Computed values

[PBEsol] Lu2AsTe in P-6m2, #187: formation energy per atom = -1.31 eV per atom
[SCAN+rVV10] TeAs2 in P-3m1, #164: formation energy per atom = 0.04 eV per atom
[rSCAN] RuH3 (ruthenium hydride) in Pm-3m, #221: average volume per atom = 5.5 Å³/atom
[r²SCAN] Cd2Sn3O8 (cadmium tin oxide) in C2/m, #12: incompressibility = 118 GPa
[HSE06] K4WO5 (potassium tungsten oxide) in I4, #79, ε_biax = +1% in the (110) plane: calculated energy gap = 4.72 eV
[BEEF-vdW] intermetallic Ru2Cu7Al3 in I-4m2, #119, ε_biax = +1% in the (001) plane: calculated energy gap = 0.00 eV
[r²SCAN] Ta6NbWC4N4 in Fmm2, #42, uniaxially strained by +2% along [010]: average DOS within approximately ±0.4 eV of the Fermi level = 0.426 states/eV per atom, strain energy E_s = 6.726 meV atom⁻¹, tension-positive uniaxial stress = 9.711 GPa
[PBEsol] PbMnWO6 (lead manganese tungsten oxide) in P312, #149, parallel spin configuration: highest spin moment of any atom = 2.692 μB
[r²SCAN] Cu2CdSnSeTe3 in Cm, #8, uniaxially strained by -3% along [100]: distance from Te to its farthest first-shell neighbor = 2.823 angstrom, mean strain normal to the load axis = 0.936 %
[r²SCAN] Y2Pt5P2 (yttrium platinum phosphide) in P4/mmm, #123: calculated energy gap = 0.00 eV
[GW (G0W0 from PBEsol)] C8H8N2S2 in C2/c, #15, pressure: 3 GPa: calculated minimum direct band gap = 2.390 eV
[HSE06] TaO (tantalum oxide) in P4/nmm, #129: average DOS within approximately ±0.2 eV of the Fermi level = 0.494 states/eV per atom, ⟨v_F⟩ = 5.293 10⁵ m/s